As measured, Cu (fcc, Fm-3m) has a work function of 4.6 eV. LDA on rescaled PBEsol geometries gives a (557)-oriented surface of cubic Cu (copper) [Fm-3m] (stepped surface with (111) terraces, unreconstructed) (remark: not checked against measurements) a vacuum work function of 5.04 eV. RPBE//rev-vdW-DF2 predicts that a (111)-oriented surface of orthorhombic rhodium silicide (Rh2Si) [Pnma] (outer planes as cut: Si/Rh/Rh/Si at depths of 0.0/0.1/0.3/0.4 Å, axes: 5.5 × 3.9 × 7.4 Å) (remark: not checked against measurements) has a vacuum work function of 4.52 eV. r2SCAN+rVV10 predicts that Mo(110) under 1.5% of biaxial tension has a vacuum work function of 4.68 eV. DFT (PBEsol) predicts that Ru(0001) with a top layer of composition Ru0.75Ge0.25 (remark: the added element's arrangement is assumed) has a vacuum work function of 4.81 eV. DFT (r2SCAN) predicts that decohesion at a (111) layer of beryllium atoms substituting for aluminum in cubic Al (aluminum) [Fm-3m] (3.63 Be atoms/nm² (1 per 4 primitive surface cells), charge-neutral supercell, cleaved between atomic layers 2.30 Å apart, Be on the relaxed cleavage surface) has a vacuum work function (of the face with Be) of 4.11 eV. rev-vdW-DF2 predicts that monoclinic intermetallic CuAl(310) [C2/m] (outer planes as cut: Al/Cu/Cu/Al2 at depths of 0.0/0.2/0.5/0.9 Å, axes: 12.1 × 4.1 × 6.9 Å) (remark: not checked against measurements) has a vacuum work function of 4.41 eV. RPBE gives Ir(111) with a quarter monolayer of Cl (remark: the added element's arrangement is assumed) a vacuum work function of 4.98 eV.